Computed values

WSSe [#156], -1.5% axial strain in the [11-20] direction
functional: PBE+D3(BJ)
remark: doubtful
electron effective mass m*: 0.47 m_e

Sb2S3, two-dimensional structure, both in-plane lattice constants changed by -0.75%
functional: optB88-vdW
electron effective mass m*: 0.21 m_e

Rb2TaNbO6 [Pmm2]
functional: DFT-r2SCAN
electron effective mass m*: 0.57 m_e

paraelectric hexagonal GaYO3
functional: DFT-PBEsol
electron effective mass m*: 0.35 m_e

matlockite PbFCl, pressurized to 2 GPa
functional: AM05
electron effective mass m*: 0.41 m_e

Lu2La2N3F3 [#6]
functional: DFT-PBEsol
electron effective mass m*: 0.73 m_e

AuSi2N3 [#36], biaxial ε_∥ = +2.4%, (100) plane
functional: DFT-r2SCAN
remark: doubtful
electron effective mass m*: 1.04 m_e

BeGeF4 [#62]
functional: DFT (LDA)
electron effective mass m*: 1.01 m_e

double perovskite WNiBa2O6
functional: mBJ
electron effective mass m*: 2.59 m_e

BAl3N4 [#8]
functional: DFT-r2SCAN
electron effective mass m*: 0.50 m_e

Cu2AuI3 [#156], -1.2% axial strain in the [11-20] direction
functional: DFT-PBEsol
electron effective mass m*: 0.10 m_e

moganite (SiO2), +2% axial strain in the [001] direction
functional: mBJ
electron effective mass m*: 0.57 m_e
measured: SiO2 (amorphous): electron mass = 0.5 m_e (film, tunnelling effective mass, thermally grown thin oxide, Fowler-Nordheim tunnelling)

SnNa2Cl6 [#225]
functional: TPSS
electron effective mass m*: 0.49 m_e

SnSiSe4 [I-4]
functional: GLLB-SC
remark: doubtful
electron effective mass m*: 0.86 m_e

GeBi4Te7 [#164], biaxial ε_∥ = +1%, (0001) plane
functional: rev-vdW-DF2
electron effective mass m*: 0.11 m_e
measured: GeBi4Te7 (P-3m1): electron mass = 0.27 m_e (conductivity mass, strongly degenerate n-type, reflectivity)

sulvanite Cu3NbS4 [P-43m], +2% uniaxial strain along [001]
functional: DFT (LDA)
electron effective mass m*: 1.17 m_e

SnZn2GeO6 [#146], -1.5% axial strain in the [0001] direction
functional: PBEsol+D3(BJ)
electron effective mass m*: 0.21 m_e

24R-SiC, pressurized to 8 GPa
functional: GFN1-xTB (tight binding)
electron effective mass m*: 0.60 m_e
measured: SiC (α, wurtzite, P63mc) at ambient pressure: electron mass = 0.6 m_e

β-Mg2P2O7, (001) in-plane biaxial strain of +1.6%, no out-of-plane cell relaxation
functional: DFT-PBEsol
electron effective mass m*: 0.45 m_e

Ti2LaKO6 [#38]
functional: PBE+U
electron effective mass m*: 1.06 m_e

WMoS4 [Pm], +1% biaxial strain in the (001) plane
functional: PBE+D3(BJ)
remark: doubtful
electron effective mass m*: 0.62 m_e

Sc2CdS4 [#39]
functional: DFT (LDA)
electron effective mass m*: 1.25 m_e

TaSbO5 [#65]
functional: DFT-PBEsol
electron effective mass m*: 0.34 m_e

CsSnClI2 [Pmmm]
functional: DFT-PBE
electron effective mass m*: 0.78 m_e

Al3Ga3AsP5 [#1], pressurized to 2 GPa
functional: PBE+D3+SOC
electron effective mass m*: 0.41 m_e

Ti2HfPb3O9 [#65]
functional: DFT-PBEsol
electron effective mass m*: 0.71 m_e

Sb4GaVO10 [Cm], -2.4% biaxial strain in the (001) plane, other dimensions held
functional: DFT (LDA)
remark: doubtful
electron effective mass m*: 3.29 m_e

GeHfO4 [#65]
functional: mBJ
electron effective mass m*: 0.41 m_e

ZnNaCO3F [#187], pressurized to 2 GPa
functional: mBJ
electron effective mass m*: 0.57 m_e

BiMnSbTe4, two-dimensional structure
functional: rSCAN
remark: doubtful
electron effective mass m*: 0.11 m_e

alpha-Si3N4, biaxial ε_∥ = +0.5%, (0001) plane
functional: GFN1-xTB (tight binding)
electron effective mass m*: 0.87 m_e
measured: Si3N4 (amorphous): electron mass = 0.5 m_e (film, approximate value)

GaBP2 [#160]
functional: DFT-r2SCAN
electron effective mass m*: 0.31 m_e